r²SCAN run on Ti4PdPt (P4/mmm, #123) finished: Re εr at 633 nm wavelength = -5.9, optical dielectric constant (imaginary part, 633 nm) = 30
r²SCAN run on Nb3AuSn (P21/m, #11) finished: Re εr at 633 nm wavelength = 1.0, optical dielectric constant (imaginary part, 633 nm) = 26
r²SCAN run on BaCoZn2Ga (P4/mmm, #123) finished: Re εr at 633 nm wavelength = 10, optical dielectric constant (imaginary part, 633 nm) = 21
r²SCAN run on Pd6Ag2S (Fm-3m, #225) finished: Re εr at 633 nm wavelength = 0.61, optical dielectric constant (imaginary part, 633 nm) = 12